{"formula": "KSnAsTe", "sg": "P4/mbm", "xc": "r2SCAN+rVV10", "ΔH_f [eV/atom]": -0.52}
{"formula": "Cs3In13As10", "sg": "R3m, #160", "xc": "r2SCAN+rVV10", "B_0 [GPa]": 46}